| compound | symmetry | case | method | result | experiment |
|---|---|---|---|---|---|
| Al2S3 | R-3m | - | HSE | calculated VBM–CBM gap 1.94 eV | Al2S3 (P61): band gap 4.1 eV |
| NiGe₈Si₅₆ | P-43m | NM calculation | r²SCAN | volume per atom 20.1 Å³/atom | - |